Simulation summary

PBE0-D3(BJ) gives the gas-phase reaction PMe2(NHtBu) → PMe2 + NHtBu a P-N bond distance to the departing ligand in the reactant complex of 1.703 angstrom, a total Wiberg-Mayer bond index to the leaving ligand of 0.95, a relaxed force constant of the dissociating bond of 350 N/m, a net Bader charge on the leaving group in the reactant of -0.71 e and an electronic bond dissociation energy without fragment relaxation of 328 kJ mol⁻¹. PBE0-D3(BJ) gives the gas-phase reaction PCl2(NiPr2) → PCl2 + NiPr2 a P-N bond distance to the departing ligand in the reactant complex of 1.647 angstrom, a total Wiberg-Mayer bond index to the leaving ligand of 1.06, a relaxed force constant of the dissociating bond of 486 N/m, a net Bader charge on the leaving group in the reactant of -0.64 e and an electronic bond dissociation energy without fragment relaxation of 329 kJ mol⁻¹. PBE0-D3(BJ) predicts that the gas-phase reaction PH2(hmds) → PH2 + hmds (hmds: bis(trimethylsilyl)amido) has a P-N bond distance to the departing ligand in the reactant complex of 1.715 angstrom, a total Wiberg-Mayer bond index to the leaving ligand of 0.95, a relaxed force constant of the dissociating bond of 372 N/m, a net Bader charge on the leaving group in the reactant of -0.67 e and an electronic bond dissociation energy without fragment relaxation of 349 kJ mol⁻¹.